PbSiCSn, sheet by RPBE → N(E) within ~0.2 eV of EF 0.264 states/eV per atom